Computed values

PBEsol+SOC run on Hf6NiGa2 (P-62m) finished: resistivity rise at 300 K = 0.34 % per K, resistivity at 77 K = 19 μΩ cm, resistivity of 8nm wire along best of three axes at 300 K = 43 μΩ cm, current weighted mean free path at 300 K = 1.7 nm, Drude lifetime at 300 K = 4.0 fs, electronic thermal conductivity by Wiedemann Franz at 300 K = 8.5 W/(m K)
r²SCAN run on La3Te2S (P-3m1) finished: resistivity rise at 300 K = 0.35 % per K, resistivity at 77 K = 9.2 μΩ cm, resistivity of 8nm wire along best of three axes at 300 K = 57 μΩ cm, current weighted mean free path at 300 K = 4.4 nm, Drude lifetime at 300 K = 8.1 fs, electronic thermal conductivity by Wiedemann Franz at 300 K = 16 W/(m K)
r²SCAN run on Li (Fm-3m) finished: resistivity rise at 300 K = 0.38 % per K, resistivity at 77 K = 1.1 μΩ cm, resistivity of 8nm wire along best of three axes at 300 K = 19 μΩ cm, current weighted mean free path at 300 K = 12 nm, Drude lifetime at 300 K = 12 fs, electronic thermal conductivity by Wiedemann Franz at 300 K = 84 W/(m K)
r²SCAN run on Nb5Ni4P4 (I4/m) finished: resistivity rise at 300 K = 0.39 % per K, resistivity at 77 K = 5.9 μΩ cm, resistivity of 8nm wire along best of three axes at 300 K = 71 μΩ cm, current weighted mean free path at 300 K = 4.7 nm, Drude lifetime at 300 K = 15 fs, electronic thermal conductivity by Wiedemann Franz at 300 K = 14 W/(m K)